Calculated properties

* SiC in F-43m, PKA on the C sublattice, 184-atom simulation box at 0 K, one trajectory at recoil energy 39.1 eV, 4 bonded Si neighbours, knock-on along [0.32 -0.48 1] at 26° to the direction towards one of them, Si atom 1.7 Å forward along the recoil axis and 0.8 Å off it: RPBE on r2SCAN geometries (remark: not checked against measurements) energy stored in the relaxed damage 10.95 eV
* Si3N4, recoiling N atom, β-Si3N4 structure, on a threefold axis, bonded to 3 Si, 182-atom cell at 0 K, kicked about 3° off [-1010], 50° from pointing at a bonded neighbour, on a line that passes 1.3 Å from the Si atom 1.1 Å ahead, one trajectory after a recoil of 14.3 eV: PBEsol on r2SCAN geometries (remark: not checked against measurements) energy stored in the relaxed damage 5.69 eV
* SiO2, PKA on the O sublattice, α-quartz form, 0 K, 180-atom system, one knock-on event transferring 17.2 eV in the [1 -0.75 -0.25 0.2] direction to an atom with 2 bonded Si neighbours, aimed 66° away from one, initial line of flight missing the O site 3.0 Å ahead by 1.4 Å: PBEsol on r2SCAN geometries (remark: not checked against measurements) energy stored in the relaxed damage 7.36 eV